Calculated properties

At the PBEsol at r²SCAN's lattice level, a defect pair of a C atom occupying a Si lattice site and a Mg atom occupying a Si lattice site in β-Si3N4 (C1 geometry, q = -2) (remark: further local modes may be missing) shows a minimum C-N bond distance at the defect site of 1.325 Å.